Crystal, Symmetry, Case, Functional, Remark, Highest zone-center phonon [cm⁻¹]
PbSi4O9, No. 5, -, GGA-PBEsol, without LO-TO splitting, 1034
Mn2IrRu2PtAl2, No. 115, -, GGA-PBEsol, without LO-TO splitting, 363
Gd2MnIr4As3, P-4m2, -, GGA-PBEsol, without LO-TO splitting, 314
Mg6TiO8, Fm-3m, "+2% uniaxial strain along [001], other dimensions held", CAM-B3LYP, without LO-TO splitting, 695
NbAuMg, No. 194, -, GGA-PBEsol, without LO-TO splitting, 295
Tl2PbF2I4, I4/mmm, -, SevenNet-l3i5 (machine-learned potential), without LO-TO splitting, 374
Cd2CrAl3O8, No. 166, -, PET-OMat-S (machine-learned potential), without LO-TO splitting, 724
InGaAl4N2As4, No. 12, -, PET-OMat-S (machine-learned potential), without LO-TO splitting, 504
Fe2Pt2Ni5, C2/m, -, MACE-MPA-0 (machine-learned potential), without LO-TO splitting, 268
Zr2Sc4FeAs2, Amm2, -, SevenNet-0 (machine-learned potential), doubtful: it relaxed to a cell whose proportions differ from the given one's by over 8%; without LO-TO splitting, 217
In4AlP5, No. 119, -, GFN1-xTB (tight binding), without LO-TO splitting, 366
MgSc4InC2, P-6m2, -, PET-OMat-S (machine-learned potential), without LO-TO splitting, 481
LaTiAl2O6, No. 164, -, MACE-MPA-0 (machine-learned potential), without LO-TO splitting, 661
ZrFeCoSi, No. 93, -, PET-OMat-S (machine-learned potential), without LO-TO splitting, 333
C11H15CuCl2N2O2, No. 1, under 1 GPa, PET-MAD-S 1.6+D3(BJ) (machine-learned potential), without LO-TO splitting, 3499
ScPt2Pb, Cmcm, -, MACE-MPA-0 (machine-learned potential), without LO-TO splitting, 222
Ni9AuBi2, P4/mmm, -, SevenNet-l3i5 (machine-learned potential), without LO-TO splitting, 223
Zr4C2SO, No. 166, -, SevenNet-l3i5 (machine-learned potential), without LO-TO splitting, 548
VNi3AlGa, P4mm, -, PET-OMat-S (machine-learned potential), without LO-TO splitting, 322
Rh3Ga, No. 225, -, WC, doubtful; without LO-TO splitting, 192
Tl2SnI6, Fm-3m, -, GGA-PBEsol, without LO-TO splitting, 167
Cd5Cu, No. 123, -, AM05, without LO-TO splitting, 171
Ta3PdIr2, No. 123, -, MACE-MPA-0 (machine-learned potential), without LO-TO splitting, 181
NbPtNi2Al4, No. 160, -, SevenNet-0 (machine-learned potential), without LO-TO splitting, 344